Simulation summary

cubic Bi1 Cu1 Mg1 in F-43m, keeping the MgNiBi lattice
functional: DFT (PBEsol)
density of states N(E) averaged over approximately EF ± 0.2 eV: 0.167 states/eV per atom
average Fermi velocity: 7.998 10⁵ m/s
free-carrier plasma energy averaged over all directions: 3.745 eV
orientation-averaged ρλ product: 29.00 10⁻¹⁶ Ω m²

orthorhombic Cl4 Mn1 Na2 in Pbam, uniaxially strained by -3% along [001]
functional: DFT (PBE)
remark: doubtful
hole eff. mass (directional harmonic avg.): 3.056 mₑ